First-principles data

Within DFT-HSE06, HfO2 with a four-coordinated vacancy next to scandium under Δμ(O) = −4.1 eV conditions (remark: Fermi level 2 eV below the conduction edge) is found to have a formation energy of 2.57 eV.

Within r2SCAN+rVV10, tetragonal Cs2PdF4 [I4/mmm] is found to have an average volume per atom of 23.8 Å3/atom.

Within our DFT code (PBEsol), Si: silicon with 1 B and 1 Si added, structure 6dae46 is found to have an energy change from the start of 0.00 eV.

Within DFT-r2SCAN, monoclinic Na3Al2(PO4)3 [C2/c] is found to have a ρ of 3.08 g/cm³, an energy above the convex hull of competing phases of 2 meV atom⁻¹ and a crystal binding energy relative to isolated atoms of 5.43 eV atom⁻¹.

CuGeI3 [P3m1] was studied in r2SCAN+rVV10, where its magnetic moment per atom equals 0.00 μB/atom.

Within VASP (PBEsol with hybrid band edges), Ga-doped 4H-SiC (N_Ga = 10^17.4 cm⁻³, T_growth = 1400 °C, anion share = 0.5) (remark: in holes, at the solubility limit) is found to have a log10 doping limit (cm⁻³) of 14.66.

Within HSE06+D3, orthorhombic indium oxychloride [Pmmn] is found to have a computed minimum direct band gap of 4.38 eV, a ρ of 4.85 g/cm³ and an energy above the convex hull of competing phases of -1 meV atom⁻¹. In the lab, InOCl (Pmmn) shows a density of 4.64 g/cm³.

reedmergnerite (NaSi3BO8) was studied in DFT-PBEsol, where its ρ equals 2.74 g/cm³. When it is measured, the density is 2.78 g/cm³ (reedmergnerite).